When CoRuMo (P6₃/mmc, no. 194) (uniaxial strain ∥ [1-100]: +0.75%) is calculated with DFT (PBEsol), the electronic density of states near the Fermi level (within about 0.2 eV) is 0.668 states/eV per atom, the elastic strain energy is 0.877 meV atom⁻¹ and the applied uniaxial stress (σ > 0 for tension) is 3.092 GPa. We ran MACE-MPA-0 (machine-learned potential) on In₂PbO₄ (Fd-3m, no. 227) and found that its bulk modulus K is 105 GPa. When Zn₁₂Fe (Im-3, no. 204) is calculated with optB88-vdW, the total magnetic moment per atom is 0.1 Bohr magnetons per atom. When Sn2HfGeO6 (R3) is calculated with rev-vdW-DF2, the hole effective mass (harmonic mean over directions) is 0.521 m_e. We ran HSE06 hybrid DFT on PtRuW₂ (Pmmm, no. 47) and found that its calculated bandgap is 0.0 eV. We ran HSE06 hybrid DFT on CsPbI₃ (cesium lead iodide) (P4/mbm, no. 127) and found that its calculated bandgap is 2.1 eV. We ran MGGAC on C₂INO (P-1, no. 2) and found that its CBM effective mass is 2.36 m_e. When Au2HgSiS3Se (Cm) is calculated with HSE06 hybrid DFT, the E_onset (α = 10 μm⁻¹) is 3.134 eV, the 589 nm reflectivity is 21.41 %, the refractive index n (λ = 589 nm) is 2.722, the imaginary refractive index (589 nm) is 0.029, the refractive index n (λ = 193 nm) is 2.059 and the imaginary refractive index (193 nm) is 1.597. We ran DFT (PBEsol) on chalcopyrite cadmium silicon arsenide and found that its C13 is 54.18 GPa, its C33 is 86.87 GPa, its C44 is 44.07 GPa, its Poisson's ratio νH in the Hill approximation is 0.292, its longitudinal acoustic velocity (polycrystalline average) is 4.657 km/s and its transverse elastic wave velocity in the polycrystal is 2.523 km/s. When MgFe₂MnN (P4/mmm, no. 123) (biaxial ε∥ = +1%, (001) plane) is calculated with r2SCAN meta-GGA (remark: doubtful: it relaxed to a cell whose proportions differ from the given one's by over 8%), the total magnetic moment per atom is 1.6 Bohr magnetons per atom. When CuGaSnSe4 (Imma) is calculated with DFT (PBEsol), the 589 nm reflectivity is 34.60 %, the refractive index n (λ = 589 nm) is 3.644, the imaginary refractive index (589 nm) is 0.848, the refractive index n (λ = 193 nm) is 1.587 and the imaginary refractive index (193 nm) is 2.214. When C₄H₁₂Br₆O₄Ta₂ (P-1, no. 2) ((001) in-plane biaxial strain of -4.5%, no out-of-plane cell relaxation) is calculated with SevenNet-l3i5+D3(BJ) (machine-learned potential) (remark: doubtful: it relaxed to a cell whose proportions differ from the given one's by over 8%), the elastic strain energy is 7.930 meV atom⁻¹ and the mean in-plane normal stress in the tension-positive convention is -2.269 GPa. When MnPdRhFe (I-4m2, no. 119) (pressure: 3 GPa) is calculated with LDA (VWN), the electronic density of states near the Fermi level (within about 0.2 eV) is 0.879 states/eV per atom, the Fermi-surface average of vF is 2.763 10⁵ m/s and the largest atomic spin magnetic moment is 3.042 Bohr magnetons. When W3VSi8 (Cmmm) is calculated with DFT (PBEsol), the calculated bandgap is 0.0 eV. We ran r²SCAN+D3(BJ) on C₈H₁₂S₄ (P-1, no. 2) (pressure: 3 GPa) and found that its cell volume per atom is 9 Å³/atom. We ran WC on Ag₄RuSc₅ (P4/mmm, no. 123) and found that its calculated bandgap is 0.0 eV.